Calculated properties

BiLi₂NbO₆ (R3, #146), Sn substitutional on Bi, site fraction 1/4 by LDA (remark: doubtful: the moment doesn't fit the electron count, so bands are partly filled on this k-mesh) → total spin moment per cell 0.507 μB, maximum spin magnetic moment on a single atom 0.043 μB
MoSeTe (P3m1), neutral Se vacancy (site 1 of 4), 36-atom cell by rev-vdW-DF2 (remark: doubtful) → total spin moment per cell 0.130 μB, maximum spin magnetic moment on a single atom 0.036 μB
ordered KBr₀.₅Cl₀.₅ (P4/mmm, #123), neutral vacancy on the K sublattice (next to 2 Br and 4 Cl), 32-atom host supercell by r2SCAN (remark: doubtful: the moment doesn't fit the electron count, so bands are partly filled on this k-mesh) → total spin moment per cell 0.807 μB, maximum spin magnetic moment on a single atom 0.129 μB
Sb₂Se₃ (Pnma, #62), neutral vacancy on the Sb sublattice (5-fold site), 40-atom host supercell by PBE+D3(BJ) (remark: doubtful: the moment doesn't fit the electron count, so bands are partly filled on this k-mesh) → total spin moment per cell 0.555 μB, maximum spin magnetic moment on a single atom 0.131 μB